With optB88-vdW, we obtain for PNO2H6 (C2/m) an average DOS within approximately ±0.2 eV of the Fermi level of 0.565 states/eV per atom. With GGA-PBEsol, we obtain for NaF3 (R-3m) (remark: doubtful) a hole effective mass (harmonic mean over directions) of 5.773 m0. With GAM, we obtain for Cd2HgZn2Te5 (R3m) a formation energy per atom of -0.28 eV per atom. With vdW-DF2, we obtain for TlHSe (I4mm) a formation energy per atom of -0.26 eV per atom.